Calculated properties

Formula  Space group  Method  Range-separation parameter of the model dielectric function [Å⁻¹]
TiSn4Ge3O12  R-3, rhombohedral  a fit to the RPA's screening (on r²SCAN's bands)  1.26
BiBeSiBO6  Pca2_1, orthorhombic  a fit to the RPA's screening (on r²SCAN's bands)  1.42
NaInSnTeSe6  C2, monoclinic  a fit to the RPA's screening (on r²SCAN's bands)  1.16
kyawthuite (BiSbO4)  -  a fit to the RPA's screening (on r²SCAN's bands)  1.38
WSeS  P-3m1, trigonal  a fit to the RPA's screening (on r²SCAN's bands)  1.36
Ca5Ta4O15  P321, trigonal  a fit to the RPA's screening (on r²SCAN's bands)  1.41
ZnV2O6  C2/m, monoclinic  a fit to the RPA's screening (on r²SCAN's bands)  1.36
InGeSe3  P-31m, trigonal  a fit to the RPA's screening (on r²SCAN's bands)  1.21